DFT results

- NbAgCs2Te4 [#70]: r²SCAN+rVV10 shear modulus G 5 GPa, Young's modulus E 14 GPa
- CuLiTe [#216]: r2SCAN shear modulus G 34 GPa, Young's modulus E 86 GPa
- EuNi2Ga3 [P6/mmm]: r2SCAN shear modulus G 55.5 GPa, Young's modulus E 142 GPa
- AlMn6ScGe5 [#187]: r2SCAN shear modulus G 97 GPa, Young's modulus E 230 GPa
- C15b Ni4MgY: r2SCAN shear modulus G 63 GPa, Young's modulus E 163 GPa
- Pd2SrAs2 [#139]: r2SCAN shear modulus G 38 GPa, Young's modulus E 99 GPa
- CoFeSi2 [#4]: r2SCAN shear modulus G 145 GPa, Young's modulus E 361 GPa
- MnSb2O6 [#150]: r²SCAN+U shear modulus G 71 GPa, Young's modulus E 186 GPa
- pyrite-type MnTe2: r2SCAN shear modulus G 27 GPa, Young's modulus E 67 GPa
- ordered In0.5Al0.5N [#26]: r2SCAN shear modulus G 85 GPa, Young's modulus E 220 GPa
- Ca4AsBr5 [Cmmm]: r2SCAN shear modulus G 18 GPa, Young's modulus E 45 GPa
- AgCu8 [#139]: r2SCAN shear modulus G 53 GPa, Young's modulus E 142 GPa